borophosphosilicate glass (BPSG) with 3 B and 2 P atoms per 14 Si atoms (Si28B6P4O75 cell), reaction Si-O + NH3 → Si-NH2 + H-O of one molecule with one Si-O bond, at one 1.65 Å bond selected for low product energy, attacked Si coordinated by 4 O, leaving O by 1 P and 1 Si, Si–O–P angle 137° by r²SCAN on r²SCAN+rVV10 geometries (remark: the same calculation in r2SCAN+rVV10 missed its lab check on reaction energies; the glass is a bond-switching model) → ΔE_rxn (vs. free molecule + empty glass, negative = favourable) -0.04 eV
the reaction CH4* → CH3* + H* on Si-terminated TiSi(210) (axes b < c < a) by r²SCAN+rVV10//rev-vdW-DF2 (remark: not checked against measurements) → ΔE_r (each adsorbed species calculated separately) 0.43 eV